Simulation summary

NV⁻ center in 3C-SiC with three Ge cap atoms under (−2, −2, +2)% strain by PBE → ZPL 1.209 eV, radiative lifetime (τ_r) 61.1 ns, z-axis Stark dipole moment 1.72 D